Computed values

formula & system & method & remark & result \\
\hline
tetragonal (P42/nmc) HfO2 with Mg on 3.12% of the cation sites and Nb on 6.25% of the cation sites & stress-free, one quasi-random Hf29Nb2MgO64 cell & LDA & the same calculation in r2SCAN+rVV10 missed its lab check; the cell is held, and may deform if free; functionals disagree widely & one third of the trace of the static dielectric tensor at fixed strain 60.5; minimum principal value of the static relative permittivity tensor at fixed strain 18.9; intermediate principal value of the clamped static dielectric tensor 74.3; largest principal static relative permittivity ε^S 88.4 \\
Pca2₁ ZrO$_2$ with 6.25% Nd on cation sites, compensated by vacancies on 1.56% of O sites & (001) film at -2% biaxial strain, one quasi-random Zr30Nd2O63 cell & PBEsol & not checked against measurements & one third of the trace of the static dielectric tensor at fixed strain 26.0; out-of-plane static dielectric constant at fixed strain 29.9; orientationally averaged ε$_∞$ 5.47; low-frequency dielectric constant along [100], the long axis, at constant strain 21.5; clamped static relative permittivity along b 26.5; κ along the polar axis c (static, fixed strain) 29.9 \\
charge-compensated Sc-doped tetragonal Hf$_{0.75}$Zr$_{0.25}$O$_2$ (P42/nmc) with Sc on 12.5% of cation sites and vacancies on 3.12% of O sites & stress-free, one quasi-random Hf21Zr7Sc4O62 cell & HSE06 & the same calculation in r2SCAN+rVV10 missed its lab check; the tetragonal cell is distorted, and is tetragonal only on average & one third of the trace of the static dielectric tensor at fixed strain 32.2; minimum principal value of the static relative permittivity tensor at fixed strain 20.8; intermediate principal value of the clamped static dielectric tensor 31.7; largest principal static relative permittivity ε^S 43.9 \\
P21/c HfO$_2$ with 9.38% of the cations replaced by Ga and 9.38% by V & stress-free, one quasi-random Hf26Ga3V3O64 cell & HSE06 & - & one third of the trace of the static dielectric tensor at fixed strain 20.3; minimum principal value of the static relative permittivity tensor at fixed strain 15.8; intermediate principal value of the clamped static dielectric tensor 21.2; largest principal static relative permittivity ε^S 24.0 \\
rutile TiO$_2$ supercell (16 formula units) with 1 Gd substituting for Ti and 1 F for O & lowest arrangement found, stress-free, space group Cm, the ideal rutile cell's axes a ≤ b, single domain at 0 K and fixed strain & LDA & the same calculation in r2SCAN+rVV10 missed its lab check; the rutile cell can't hold a distortion that may lower it; the cell is polar, so this may be a frozen ferroelectric's response; undoped rutile TiO2 comes out much too soft & mean zero-frequency dielectric permittivity ε(0) 146; ε$_s$ along a 105; static dielectric constant along b 108; static dielectric tensor component ε$_{cc}$ 227 \\
tetragonal (P42/nmc) Hf0.5Zr0.5O2 with Al on 9.38% of the cation sites and V on 9.38% of the cation sites & stress-free, one quasi-random Hf13Zr13Al3V3O64 cell & r²SCAN & the same calculation in r2SCAN+rVV10 missed its lab check; the tetragonal cell is distorted, and is tetragonal only on average & one third of the trace of the static dielectric tensor at fixed strain 27.9; minimum principal value of the static relative permittivity tensor at fixed strain 18.5; intermediate principal value of the clamped static dielectric tensor 27.3; largest principal static relative permittivity ε^S 38.0 \\
anatase TiO$_2$ supercell of 16 formula units with 2 Y and 1 W substituting for Ti & lowest arrangement found, stress-free, space group P1, the ideal anatase cell's axes a ≤ b, single domain at 0 K and fixed strain & r²SCAN+rVV10 with PBEsol's Born charges and ε∞ & this method missed its lab check; the cell is polar, so this may be a frozen ferroelectric's response & mean zero-frequency dielectric permittivity ε(0) 38.6; ε$_s$ along a 45.0; static dielectric constant along b 48.3; static dielectric tensor component ε$_{cc}$ 22.3 \\
polar orthorhombic (Pca21) Hf0.5Zr0.5O2 with La on 6.25% of the cation sites and Cl on 3.12% of the anion sites & stress-free, one quasi-random Hf15Zr15La2O62Cl2 cell & HSE06 & - & one third of the trace of the static dielectric tensor at fixed strain 24.1; low-frequency dielectric constant along [100], the long axis, at constant strain 21.3; clamped static relative permittivity along b 25.0; κ along the polar axis c (static, fixed strain) 26.2 \\